Computed values

We ran DFT (LDA) on the point defect Ba_{K} (site 1 of 2) in ordered Cs1.5Rb0.5KSb in P3m1, No. 156 (1/8 substitution) (remark: doubtful: it includes the strain energy of another functional's geometry) and found that its substitution energy E_sub is -0.08 eV.
We ran DFT-HSE06 on the point defect Be_{Sn} in Ti2Sn in P63/mmc, No. 194 (1/12 substitution) (remark: doubtful) and found that its substitution energy E_sub is 1.17 eV.
We ran DFT-HSE06 on Pb substituting for Na in Na2CdBr4 in Cmmm (1 in 8) (remark: doubtful: it includes the strain energy of another functional's geometry) and found that its substitution energy E_sub is 3.84 eV.
When the point defect Cd_{Al} (6-fold site) in Ba3Mg2Al7 in R-3m, No. 166 (1/28 substitution) is calculated with PET-MAD-S 1.6 (machine-learned potential), the substitution energy E_sub is -0.03 eV.
When the point defect Zn_{Sc} in rock-salt ScSe in Fm-3m, No. 225 (1/16 substitution) is calculated with DFT-PBEsol, the substitution energy E_sub is 2.28 eV.
When Se substituting for P in chalcopyrite CdGeP2 in I-42d (1 in 16) is calculated with DFT (LDA) (remark: doubtful: it includes the strain energy of another functional's geometry), the substitution energy E_sub is 0.37 eV.
We ran r2SCAN+rVV10 on the point defect Mn_{Co} (6-fold site) in Sc3Co2In4 in P-6, No. 174 (1/6 substitution) and found that its substitution energy E_sub is 0.12 eV.
We ran PET-OMat-S (machine-learned potential) on the point defect Co_{Cu} (4-fold site) in Ca2MgCu3As4 in C222, No. 21 (1/9 substitution) and found that its substitution energy E_sub is 0.65 eV.
We ran DFT-HSE06 on the point defect Ag_{Si} in SiC2N4 in Pn-3m, No. 224 (1/4 substitution) and found that its substitution energy E_sub is 8.72 eV.
We ran MACE-MPA-0 (machine-learned potential) on the point defect Ca_{K} in tetragonal perovskite KNbO3 (1/8 substitution) and found that its substitution energy E_sub is -2.41 eV.
We ran DFT-r2SCAN on the point defect Na_{Ni} (14-fold site) in Ti3Ni4 in R-3, No. 148 (1/16 substitution) and found that its substitution energy E_sub is 2.70 eV.
We ran SevenNet-0 (machine-learned potential) on the point defect Au_{Cu} in Ca3Pt3Cu in Cmcm, No. 63 (1/6 substitution) and found that its substitution energy E_sub is -0.40 eV.
We ran DFT-r2SCAN on the point defect Pb_{Sn} in PdAgSn4 in P4/mmm, No. 123 (1/16 substitution) and found that its substitution energy E_sub is 0.07 eV.
When the point defect Pd_{Co} in ErCoIn5 in P4/mmm, No. 123 (1/4 substitution) is calculated with DFT-PBEsol (remark: doubtful), the substitution energy E_sub is -1.30 eV.
We ran PET-OMAD-S (machine-learned potential) on Bi substituting for As (site 1 of 2) in MgHfAs2 in R3m (1 in 32) and found that its substitution energy E_sub is 1.60 eV.
We ran DFT-HSE06 on the point defect Sn_{Si} (site 2 of 2) in MgBeSi2As4 in I-4, No. 82 (1/16 substitution) (remark: doubtful: it includes the strain energy of another functional's geometry) and found that its substitution energy E_sub is 0.02 eV.
When the point defect Sb_{P} (site 1 of 4) in ordered In0.75Ga0.25P0.5As0.5 in R3m, No. 160 (1/12 substitution) is calculated with r2SCAN+D3(BJ)-ATM, the substitution energy E_sub is 0.64 eV.
We ran DFT-HSE06 on the point defect N_{O} (3-fold site) in M-type GdTaO4 in C2/c, No. 15 (1/16 substitution) and found that its substitution energy E_sub is 5.52 eV.
When the point defect N_{O} (site 2 of 5) in Y2VO5 in C2/c, No. 15 (1/20 substitution) is calculated with WC (remark: doubtful: it includes the strain energy of another functional's geometry), the substitution energy E_sub is 2.07 eV.
We ran mBEEF on the point defect Si_{Ga} (9-fold site) in Mg2Ga in P31c, No. 159 (1/18 substitution) (remark: doubtful: it includes the strain energy of another functional's geometry) and found that its substitution energy E_sub is 0.45 eV.
When the point defect C_{N} (site 4 of 4) in YScN2 in Cmmm, No. 65 (1/24 substitution) is calculated with DFT-PBEsol, the substitution energy E_sub is 4.04 eV.
We ran rVV10 on the point defect Bi_{Zr} in ZrWMo2S8 in P3m1, No. 156 (1/4 substitution) and found that its substitution energy E_sub is 5.27 eV.
When the point defect Cl_{O} (site 3 of 3) in LaO2 in P-1, No. 2 (1/18 substitution) is calculated with DFT-r2SCAN, the substitution energy E_sub is -0.89 eV.
When the point defect Cu_{Cr} in cubic Laves phase NbCr2 (1/16 substitution) is calculated with MS0, the substitution energy E_sub is 0.18 eV.